DFT results

## tetragonal RuNi₈ intermetallic [I4/mmm]
DFT (LDA) results
net magnetization: 0.55 Bohr magnetons per atom

## NaAuF4 [C2/m]
DFT-r2SCAN results
highest phonon frequency at q = 0 for the cell used in the calculation: 591.6 cm^-1